First-principles data

Crystal & Space group & Case & Functional & Remark & Result \\
\hline
ordered Sr$_{0.5}$Ca$_{0.5}$AuGa & P$\bar{3}$m1 & uniaxial [0001] strain of -3% & LDA (VWN) & doubtful: the k-mesh, or the interpolation on it, may be too coarse & density of states N(E) averaged over approximately E$_F$ ± 0.2 eV 0.569 states/eV per atom \\
HfVSb (hafnium vanadium antimonide) & I4/mmm & biaxially strained by +0.5% in the (110) plane & BEEF-vdW & - & density of states N(E) averaged over approximately E$_F$ ± 0.2 eV 0.584 states/eV per atom; E(ε) − E(0) 0.934 meV/atom; direction-averaged in-plane stress σ$_{ip}$ (positive for tension) 1.581 GPa \\
Ti$_2$Pt$_3$ intermetallic & Cmcm & uniaxial [001] strain of +1.6% & TASK & - & density of states N(E) averaged over approximately E$_F$ ± 0.2 eV 0.539 states/eV per atom \\
NiSn$_2$ intermetallic & I4/mcm & - & DFT-LDA & - & density of states N(E) averaged over approximately E$_F$ ± 0.2 eV 0.470 states/eV per atom \\
ordered WGe$_{0.5}$Sn$_{1.5}$ & Cm & strained +4.5% in shear between [010] and [001] & r2SCAN meta-GGA & - & density of states N(E) averaged over approximately E$_F$ ± 0.2 eV 0.211 states/eV per atom; E(ε) − E(0) 15.79 meV/atom; shearing stress 6.086 GPa \\
Ag$_7$Sn$_2$ intermetallic & P$\bar{3}$m1 & at the lattice parameters of Ag$_7$Al$_2$ & GGA-PBEsol & - & density of states N(E) averaged over approximately E$_F$ ± 0.2 eV 0.222 states/eV per atom \\
MnFeCoPt intermetallic & I$\bar{4}$m2 & - & GGA-PBEsol & not the ground state & density of states N(E) averaged over approximately E$_F$ ± 0.2 eV 1.241 states/eV per atom; mean Fermi velocity ⟨v$_F$⟩ 2.810 10⁵ m/s; spin polarisation near the Fermi level 34.68 %; G$_H$ 134.8 GPa; Young's modulus E in the Hill approximation 341.3 GPa; stiffness matrix element C11 338.3 GPa \\
Nb$_7$Si (niobium silicide) & I4/mmm & - & SOGGA11 & - & density of states N(E) averaged over approximately E$_F$ ± 0.2 eV 1.088 states/eV per atom \\
La4Al2O & I4/mmm & on the lattice of La4Ga2O & HSE06 hybrid DFT & - & density of states N(E) averaged over approximately E$_F$ ± 0.2 eV 0.539 states/eV per atom \\
Ni$_6$Ga$_2$In intermetallic & C2/m & - & r2SCAN meta-GGA & - & density of states N(E) averaged over approximately E$_F$ ± 0.2 eV 0.794 states/eV per atom \\
Ta4VFe5 & P4/mmm & - & GGA-PBEsol & - & density of states N(E) averaged over approximately E$_F$ ± 0.2 eV 0.880 states/eV per atom; spin polarisation near the Fermi level 67.00 %; G$_H$ 70.70 GPa; Young's modulus E in the Hill approximation 193.0 GPa; stiffness matrix element C11 340.9 GPa; stiffness matrix element C12 176.3 GPa \\
ZrNb$_2$Mn intermetallic & P4/mmm & - & AM05 & - & density of states N(E) averaged over approximately E$_F$ ± 0.2 eV 0.981 states/eV per atom; mean Fermi velocity ⟨v$_F$⟩ 3.385 10⁵ m/s \\
Ti$_2$Ir$_5$Mn intermetallic & Amm2 & - & r2SCAN meta-GGA & - & density of states N(E) averaged over approximately E$_F$ ± 0.2 eV 0.710 states/eV per atom; spin polarisation near the Fermi level 0.63 %; largest atomic spin magnetic moment 3.552 Bohr magnetons \\
ordered Hf$_{1.5}$Zr$_{1.5}$TaN & Fmmm & at the lattice parameters of Zr$_3$Ti$_3$Ta$_2$N$_2$ & r2SCAN+SOC & - & density of states N(E) averaged over approximately E$_F$ ± 0.2 eV 0.583 states/eV per atom \\
2H-NbSe2 & P63/mmc & +1.5% uniaxial strain along [1-100] & r2SCAN+D3(BJ) & - & density of states N(E) averaged over approximately E$_F$ ± 0.2 eV 0.938 states/eV per atom; E(ε) − E(0) 1.984 meV/atom; uniaxial normal stress (compression negative) 1.935 GPa \\
Ru$_3$CoNiAl$_5$ intermetallic & P4mm & at a pressure of 4 GPa & HSE06 hybrid DFT & - & density of states N(E) averaged over approximately E$_F$ ± 0.2 eV 0.288 states/eV per atom \\
SmAg₂Ge₂ & I4/mmm, No. 139 & ε_biax = +2% in the (001) plane & GGA-PBEsol & - & density of states N(E) averaged over approximately E$_F$ ± 0.2 eV 2.381 states/eV per atom; spin polarisation near the Fermi level 87.93 %; largest atomic spin magnetic moment 5.437 Bohr magnetons; E(ε) − E(0) 4.915 meV/atom; direction-averaged in-plane stress σ$_{ip}$ (positive for tension) 2.081 GPa \\
Sb$_2$GaP$_2$As & I4mm & - & revTPSS & - & density of states N(E) averaged over approximately E$_F$ ± 0.2 eV 0.263 states/eV per atom \\
MoCo$_3$B$_2$ (molybdenum cobalt boride) & P6/mmm & at the lattice parameters of NbCo$_3$B$_2$ & HSE06 hybrid DFT & doubtful & density of states N(E) averaged over approximately E$_F$ ± 0.2 eV 0.265 states/eV per atom \\
ordered Sn$_{0.5}$Si$_{0.5}$P & I$\bar{4}$2d & - & r2SCAN meta-GGA & - & density of states N(E) averaged over approximately E$_F$ ± 0.2 eV 0.118 states/eV per atom \\
Ni3Ag2Al & C2/m & - & rSCAN & - & density of states N(E) averaged over approximately E$_F$ ± 0.2 eV 0.463 states/eV per atom \\
In$_3$As$_2$Sb & P$\bar{3}$m1 & uniaxial [0001] strain of +1.2% & GGA-PBEsol & - & density of states N(E) averaged over approximately E$_F$ ± 0.2 eV 0.481 states/eV per atom; E(ε) − E(0) 0.497 meV/atom; uniaxial normal stress (compression negative) 0.588 GPa \\
PrAgAl$_3$ intermetallic & I4mm & biaxially strained by +1.5% in the (100) plane & HSE06 hybrid DFT & - & density of states N(E) averaged over approximately E$_F$ ± 0.2 eV 0.216 states/eV per atom; spin polarisation near the Fermi level -3.69 %; largest atomic spin magnetic moment 2.034 Bohr magnetons; E(ε) − E(0) 2.993 meV/atom; direction-averaged in-plane stress σ$_{ip}$ (positive for tension) 1.980 GPa \\
SrMn$_3$O$_4$ (strontium manganese oxide) & Cmmm & - & WC & - & density of states N(E) averaged over approximately E$_F$ ± 0.2 eV 0.446 states/eV per atom; spin polarisation near the Fermi level -48.76 %; largest atomic spin magnetic moment 3.826 Bohr magnetons \\